Simulation summary

Compound; Symmetry; System; Method; Remark; Result
Mn3Si; P63/mmc; -; PBEsol; not the ground state; lowest optical phonon at the zone centre (negative if imaginary) 147.0 cm⁻¹
Cd1 Cu1 Na1 S2; P3m1, #156; at 4.5 GPa; DSH; -; computed smallest direct gap 2.159 eV
Cu1 Hf3; Pm-3m, #221; -; optB88-vdW; -; computed band gap 0.00 eV
Ba1 O6 Ru1 Sb2 Sr2; P3m1, #156; +3% biaxial strain in the (0001) plane, other dimensions held; OFR2; -; density of states within about 0.4 eV of the Fermi level 0.364 states/eV per atom
Sn1 Te3; P4/mmm, #123; -; LDA; -; formation energy -0.11 eV per atom
Mn3Fe3Pt2Ni2; P4mm; at 6 GPa; GAM; -; "density of states within about 0.2 eV of the Fermi level 0.680 states/eV per atom; spin polarisation near the Fermi level -31.52 %; largest spin moment on one atom 3.743 μB"
O4 Sr2 V1; I4/mmm, #139; on the lattice of Sr2SiO4; HSE06; -; largest spin moment on one atom 1.005 μB
Zr2InN; P63/mmc; +2.25% shear strain between [0001] and [1-100]; MS-B86bl; -; density of states within about 0.2 eV of the Fermi level 0.405 states/eV per atom
Ru1 V7; I4/mmm, #139; -; MACE-MPA-0 (machine-learned potential); -; "elastic constant C44 53.12 GPa; Poisson's ratio (Hill average) 0.359; longitudinal speed of sound in a polycrystal 6.564 km/s; transverse speed of sound in a polycrystal 3.076 km/s; elastic Debye temperature 433.4 K"
Mg1 Se1 Sn1 Te1; P6_3mc, #186; -; r2SCANh; -; computed band gap 1.36 eV
delafossite InAgO2; R-3m; +2.25% shear strain between [1-100] and [11-20]; r2SCAN; -; "energy relative to the unstrained cell 1.339 meV/atom; shear stress 1.194 GPa"
CuAg5As2S8; C2; at 1 GPa; SevenNet-0 (machine-learned potential); -; volume 22.0 Å³ per atom